Computed values

crystal	symmetry	case	theory	remark	result
RuB	P-6m2	+1.6% uniaxial strain along [11-20]	OFR2	-	near-Fermi-level density of states (DOS, window half-width ≈ 0.2 eV) 0.288 states/eV per atom; average band velocity magnitude at EF 6.451 10⁵ m/s; energy difference ΔE with respect to the unstrained lattice 3.476 meV atom⁻¹; σ (uniaxial, tension positive) 6.921 GPa
hexagonal NbRuCo	P63/mmc	-	DFT-HSE06	-	theoretical band gap 0.0 eV
tetragonal LiAgAl2Se4	I-4	with the lattice vectors of LiAgGa2Se4	HISS	-	theoretical smallest valence-to-conduction band gap at the same k-point 3.698 eV; G_VRH 20.91 GPa; VRH-averaged elastic modulus E 54.82 GPa; elastic constant C11 67.92 GPa; elastic constant C12 35.45 GPa; elastic constant C13 41.27 GPa
tetragonal Cs3Ag2I	P4/mmm	-	DFT (LDA)	doubtful: it relaxed to a cell whose proportions differ from the given one's by over 8%	bulk modulus 16 GPa
trigonal Eu2In6Cd	P-3m1	-	MACE-MPA-0 (machine-learned potential)	-	ΔEf -0.3 eV/atom
tetragonal Ba2SnTiO6	P4/mmm	P4/mmm symmetry prior to optimization	DFT (LDA)	-	theoretical smallest valence-to-conduction band gap at the same k-point 2.954 eV
monoclinic Ni2AuAl5	P2	-	SevenNet-l3i5 (machine-learned potential)	-	lowest zone-center optical phonon frequency (negative if imaginary) 14.71 cm-1
cubic FePd7	Fm-3m	+2.25% isotropic strain within the (110) plane	DFT-PBEsol	-	near-Fermi-level density of states (DOS, window half-width ≈ 0.2 eV) 1.343 states/eV per atom; spin polarisation of the electronic states near the Fermi level -32.73 %; maximum local spin moment 3.324 μB; E_MCA (positive: easy axis, negative: easy plane) 0.006 meV atom⁻¹; magnetocrystalline anisotropy constant K (K > 0 for an easy axis) 0.063 MJ/m³; orbital part of the moment on the most strongly magnetic element 0.080 μB
orthorhombic LiGeNO	Pmmn	with the lattice vectors of LiSnNO	DFT-r2SCAN	-	theoretical smallest valence-to-conduction band gap at the same k-point 1.198 eV
monoclinic InAl2NAsP	Pm	-	DFT-r2SCAN	-	mean atomic volume 19 A^3/atom
trigonal BeZn2Se2Te	P3m1	-	TM	-	hole effective mass mh* harmonically averaged over directions 0.328 m_0
monoclinic SnCdSSe	P2/m	-2.4% isotropic strain within the (001) plane	DFT-r2SCAN	-	index of refraction n for 193 nm light 1.128; extinction coefficient k at 193 nm 1.916